* YScInN$_{3}$ (P2/m), neutral yttrium vacancy, supercell of 24 atoms: r2SCAN+D3(BJ) total magnetization of the cell 3 μ_B, max. atomic spin moment m$_{s}$ 0.522 μ_B
* CdZn3Sn2O8 (R-3m), neutral Zn-on-Sn antisite, 28-atom cell: r2SCAN+D3(BJ) total magnetization of the cell 2 μ_B, max. atomic spin moment m$_{s}$ 0.368 μ_B
* AgC$_{2}$N$_{3}$ (silver(I) dicyanamide) (Pnma), magnesium replacing silver, on 1 of 8 sublattice sites: TASK total magnetization of the cell 1.009 μ_B, max. atomic spin moment m$_{s}$ 0.132 μ_B
* Cd3Hg2Zn2S7 (R3m), P substituting for S (next to 3 Cd and 1 Hg), 3.57% P: r2SCAN meta-GGA (remark: doubtful: the moment doesn't fit the electron count, so bands are partly filled on this k-mesh) total magnetization of the cell 0.556 μ_B, max. atomic spin moment m$_{s}$ 0.169 μ_B
* Cs$_{2}$AgF$_{5}$ (P4/mmm), barium replacing cesium, 12.5% Ba doping: r2SCAN meta-GGA (remark: doubtful: the cells may be in different spin or electronic states, so their differences needn't come from the stated change) total magnetization of the cell 5 μ_B, max. atomic spin moment m$_{s}$ 0.638 μ_B
* PbGe4O9 (C2), neutral Ge vacancy (site 1 of 3), 28-atom cell: PBEsol+SOC (remark: doubtful) total magnetization of the cell 0.126 μ_B, max. atomic spin moment m$_{s}$ 0.029 μ_B
* Li$_{2}$MgZnN$_{2}$ (R3m), neutral zinc on the nitrogen site (next to 4 Li, 3 Mg and 1 Zn), supercell of 24 atoms: vdW-DF-cx (remark: doubtful) total magnetization of the cell 0.445 μ_B, max. atomic spin moment m$_{s}$ 0.119 μ_B
* ilmenite-type zinc tin trioxide, cadmium replacing tin, 25% Cd doping: DFT (PBEsol) total magnetization of the cell 2 μ_B, max. atomic spin moment m$_{s}$ 0.289 μ_B
* chalcopyrite copper aluminium disulphide, iridium replacing aluminum, on 1 of 8 sublattice sites: DFT (PBEsol) total magnetization of the cell 2 μ_B, max. atomic spin moment m$_{s}$ 0.742 μ_B
* HfMn$_{4}$Al (F$\bar{4}$3m), neutral aluminum vacancy, supercell of 24 atoms: mBEEF (remark: doubtful) total magnetization of the cell 11.54 μ_B, max. atomic spin moment m$_{s}$ 0.923 μ_B
* NiAl$_{2}$O$_{4}$ (nickel(II) aluminate) (I4$_{1}$/amd), ruthenium replacing aluminum, on 1 of 8 sublattice sites: HISS total magnetization of the cell 9 μ_B, max. atomic spin moment m$_{s}$ 1.745 μ_B
* delta-gallium sesquioxide, neutral gallium vacancy (site 2 of 2), supercell of 40 atoms: DFT (PBEsol) total magnetization of the cell 3 μ_B, max. atomic spin moment m$_{s}$ 0.246 μ_B
* Hf$_{3}$Zr$_{2}$S$_{9}$Se (P3m1), phosphorus replacing sulfur (site 7 of 9), on 1 of 27 sublattice sites: DFT (PBEsol) (remark: doubtful) total magnetization of the cell 0.108 μ_B, max. atomic spin moment m$_{s}$ 0.047 μ_B
* Sr$_{2}$LaSbO$_{6}$ (P2$_{1}$/c), neutral antimony vacancy, supercell of 40 atoms: DFT (PBEsol) (remark: doubtful: the cell isn't fully relaxed) total magnetization of the cell 1.546 μ_B, max. atomic spin moment m$_{s}$ 0.487 μ_B
* HfO2 (Pca21), Sc substituting for Hf, 1 in 8: TASK total magnetization of the cell 0.997 μ_B, max. atomic spin moment m$_{s}$ 0.411 μ_B
* Ba$_{3}$LaRu$_{2}$O$_{9}$ (P6$_{3}$/mmc), sulfur replacing oxygen (6-fold site), on 1 of 18 sublattice sites: r2SCAN meta-GGA total magnetization of the cell 6.016 μ_B, max. atomic spin moment m$_{s}$ 0.885 μ_B
* α-tellurium(IV) oxide (P4$_{1}$2$_{1}$2), scandium replacing tellurium, on 1 of 16 sublattice sites: DFT (PBEsol) total magnetization of the cell 0.970 μ_B, max. atomic spin moment m$_{s}$ 0.086 μ_B
* tetragonal yttrium oxide chloride, neutral chlorine vacancy, supercell of 24 atoms: DFT (PBEsol) total magnetization of the cell 1 μ_B, max. atomic spin moment m$_{s}$ 0.068 μ_B
* Cs$_{2}$NbSBr$_{5}$ (I4mm), bismuth replacing sulfur, on 1 of 4 sublattice sites: r2SCAN+D3(BJ) total magnetization of the cell 1 μ_B, max. atomic spin moment m$_{s}$ 0.486 μ_B
* HfZr$_{3}$S$_{4}$Se$_{4}$ (P3), antimony replacing sulfur (next to 1 Hf and 2 Zr), on 1 of 12 sublattice sites: rMS-RPBEl (remark: doubtful: the moment doesn't fit the electron count, so bands are partly filled on this k-mesh) total magnetization of the cell 0.745 μ_B, max. atomic spin moment m$_{s}$ 0.130 μ_B
* CsTlBr$_{2}$ (R$\bar{3}$m), sulfur replacing bromine, on 1 of 14 sublattice sites: DFT (PBEsol) total magnetization of the cell 1 μ_B, max. atomic spin moment m$_{s}$ 0.426 μ_B
* Cs2Y2S3Te (P3m1), neutral S vacancy (site 1 of 3), 32-atom cell: r2SCAN+D3(BJ)-ATM total magnetization of the cell 0.000 μ_B, max. atomic spin moment m$_{s}$ 0.000 μ_B
* rock-salt BaO (Fm-3m), Ge substituting for O, 1 in 27: r2SCAN meta-GGA total magnetization of the cell 2 μ_B
* InAl$_{7}$P$_{6}$As$_{2}$ (Cm), sulfur replacing arsenic (site 1 of 2), on 1 of 4 sublattice sites: DFT-LDA (remark: doubtful) total magnetization of the cell 0.000 μ_B, max. atomic spin moment m$_{s}$ 0.000 μ_B